[r2SCAN] Y4Pd3Al16 (space group P4/mmm): average interband ε₂ between 800 and 2500 nm = 32
[r2SCAN] Sr2Ca3Si4 (space group P21/c): plasma frequency ωp = 1.46 eV, r.m.s. Fermi speed = 1.72 ×10⁵ m/s, figure of merit ρ0λ = 45.0 ×10⁻¹⁶ Ω m², lowest free-carrier plasma energy = 1.14 eV, largest principal plasma frequency = 1.68 eV, resistivity × MFP along the best axis = 38.8 ×10⁻¹⁶ Ω m²
[r2SCAN] Ca2InSi (space group P21/m): small-sphere absorption in water over the 400–700 nm range = 15 μm²/μm³, small-sphere absorption in water over the 700–1350 nm range = 5.4 μm²/μm³
[r2SCAN] π-Mg3FeAl9Si5: imaginary part of the dielectric constant due to interband transitions at 0.5 eV = 41, imaginary part of the dielectric constant due to interband transitions at 0.75 eV = 55, imaginary part of the dielectric constant due to interband transitions at 1 eV = 47, imaginary part of the dielectric constant due to interband transitions at 1.25 eV = 42, imaginary part of the dielectric constant due to interband transitions at 1.5 eV = 29, imaginary part of the dielectric constant due to interband transitions at 2 eV = 28